When a vacant N site adjacent to a Ge-on-Ga substitution in wurtzite GaN in P63mc (net spin 1 μB at charge +1 and 0 μB at charge 0) is calculated with DFT-HSE06 (remark: such barriers missed their lab check, and real ones can be far lower), the classical electron capture barrier at charge +1 from the configuration coordinate diagram is 0.01 eV, the electron capture barrier from Marcus theory (initial charge state +1) is 0.01 eV, the classical barrier for hole capture at charge state 0 (configuration-coordinate diagram) is 1.80 eV and the Marcus-theory energy barrier to hole capture, initial charge 0 is 1.49 eV.
When P on Si's site next to P on Si's site in α-quartz SiO2 in P3221 (net spin 1 μB at charge -1 and 0 μB at charge -2, in a metastable form at charge -2) is calculated with DD-r2SCAN (remark: one charge is never the lowest (negative U); it has rearranged away from the named sites; one vibration describes it poorly; such barriers missed their lab check, and real ones can be far lower), the classical electron capture barrier at charge -1 from the configuration coordinate diagram is 0.06 eV and the electron capture barrier from Marcus theory (initial charge state -1) is 0.02 eV.
When As on Ga's site in zinc-blende GaP in F-43m (net spin 1 μB at charge +1 and 0 μB at charge 0) is calculated with DFT-r2SCAN (remark: from an extrapolated curve; such barriers missed their lab check, and real ones can be far lower), the classical electron capture barrier at charge +1 from the configuration coordinate diagram is 1.12 eV.
When W on C's site in C in Fd-3m (net spin 0 μB at charge -2 and 1 μB at charge -3) is calculated with DFT-HSE06 (remark: an unsure charge correction; such barriers missed their lab check, and real ones can be far lower), the classical electron capture barrier at charge -2 from the configuration coordinate diagram is 0.09 eV and the electron capture barrier from Marcus theory (initial charge state -2) is 0.07 eV.
When interstitial F adjacent to a substitutional C atom in diamond cubic Si in Fd-3m (net spin 0 μB at charge +1 and 1 μB at charge 0) is calculated with DD-r2SCAN (remark: one charge is never the lowest (negative U); from an extrapolated curve; such barriers missed their lab check, and real ones can be far lower), the classical electron capture barrier at charge +1 from the configuration coordinate diagram is 0.03 eV and the classical barrier for hole capture at charge state 0 (configuration-coordinate diagram) is 0.44 eV.
We ran DFT-r2SCAN on Pd on In's site in bixbyite In2O3 in Ia-3 (on the In site with 6 O neighbours at a mean 2.18 Å, net spin 0 μB at charge +1 and 1 μB at charge 0) (remark: one charge would lose its carrier to a band; such barriers missed their lab check, and real ones can be far lower) and found that its classical electron capture barrier at charge +1 from the configuration coordinate diagram is 0.31 eV.
We ran DFT-HSE06 on a vacant N site adjacent to a Ga-on-Al substitution in w-AlN (net spin 0 μB at charge +1 and 1 μB at charge 0) (remark: from an extrapolated curve; such barriers missed their lab check, and real ones can be far lower) and found that its classical electron capture barrier at charge +1 from the configuration coordinate diagram is 0.15 eV.
We ran DFT-r2SCAN on Si on B's site in h-BN in P63/mmc (net spin 0 μB at charge +1 and 1 μB at charge 0) (remark: one vibration describes it poorly; such barriers missed their lab check, and real ones can be far lower) and found that its classical barrier for hole capture at charge state 0 (configuration-coordinate diagram) is 0.85 eV.
When C on O's site next to interstitial H in β-Ga2O3 in C2/m (on the O site with 3 Ga neighbours at a mean 1.91 Å, net spin 0 μB at charge +3 and 1 μB at charge +2, in a metastable form at charge +3) is calculated with DFT-HSE06 (remark: it has rearranged away from the named sites; one charge is never the lowest (negative U); the host also self-traps holes; such barriers missed their lab check, and real ones can be far lower), the classical barrier for hole capture at charge state +2 (configuration-coordinate diagram) is 0.02 eV and the Marcus-theory energy barrier to hole capture, initial charge +2 is 0.02 eV.
We ran DFT-HSE06 on interstitial Pt in α-Al2O3 (net spin 0 μB at charge +2 and 1 μB at charge +1) (remark: such barriers missed their lab check, and real ones can be far lower) and found that its classical electron capture barrier at charge +2 from the configuration coordinate diagram is 1.67 eV, its electron capture barrier from Marcus theory (initial charge state +2) is 0.72 eV, its classical barrier for hole capture at charge state +1 (configuration-coordinate diagram) is 0.75 eV and its Marcus-theory energy barrier to hole capture, initial charge +1 is 0.46 eV.
When an As-on-Zn substitution in wurtzite ZnO in P63mc (net spin 1 μB at charge +2 and 0 μB at charge +1) is calculated with DFT-r2SCAN (remark: one charge is never the lowest (negative U); one vibration describes it poorly; such barriers missed their lab check, and real ones can be far lower), the classical barrier for hole capture at charge state +1 (configuration-coordinate diagram) is 0.23 eV.
We ran DFT-HSE06 on a Sn-on-Hf substitution adjacent to a C-on-O substitution in monoclinic HfO2 (on the O site with 3 Hf neighbours at a mean 2.08 Å, net spin 0 μB at charge +2 and 1 μB at charge +1, in a metastable form at charge +2) (remark: a lower electronic state was found; one charge is never the lowest (negative U); such barriers missed their lab check, and real ones can be far lower) and found that its classical electron capture barrier at charge +2 from the configuration coordinate diagram is 0.88 eV and its electron capture barrier from Marcus theory (initial charge state +2) is 0.85 eV.
We ran DFT-HSE06 on a Tc-on-Ga substitution in zinc-blende GaAs (net spin 1 μB at charge +1 and 0 μB at charge 0) (remark: such barriers missed their lab check, and real ones can be far lower) and found that its classical barrier for hole capture at charge state 0 (configuration-coordinate diagram) is 0.01 eV and its Marcus-theory energy barrier to hole capture, initial charge 0 is 0.01 eV.
When a P-on-Si substitution adjacent to a P-on-C substitution in 4H-SiC in P63mc (on the hexagonal site of C and the quasi-cubic site of Si, net spin 1 μB at charge +1 and 0 μB at charge 0) is calculated with DD-r2SCAN (remark: one charge is never the lowest (negative U); from an extrapolated curve; such barriers missed their lab check, and real ones can be far lower), the classical electron capture barrier at charge +1 from the configuration coordinate diagram is 0.04 eV and the classical barrier for hole capture at charge state 0 (configuration-coordinate diagram) is 1.16 eV.
We ran HISS on a vacant O site adjacent to a Ga-on-Hf substitution in HfZrO4 in Pc (on the O site with 2 Hf + 1 Zr neighbours at a mean 2.11 Å, net spin 0 μB at charge -1 and 1 μB at charge -2) (remark: such barriers missed their lab check, and real ones can be far lower) and found that its classical electron capture barrier at charge -1 from the configuration coordinate diagram is 0.04 eV and its electron capture barrier from Marcus theory (initial charge state -1) is 0.02 eV.
We ran DFT-r2SCAN on a Se-on-O substitution in baddeleyite (ZrO2) (on the O site with 3 Zr neighbours at a mean 2.09 Å, net spin 0 μB at charge +2 and 1 μB at charge +1, in a metastable form at charge +2) (remark: it has rearranged away from the named sites; one charge is never the lowest (negative U); the host also self-traps holes; such barriers missed their lab check, and real ones can be far lower) and found that its classical barrier for hole capture at charge state +1 (configuration-coordinate diagram) is 0.00 eV and its Marcus-theory energy barrier to hole capture, initial charge +1 is 0.00 eV.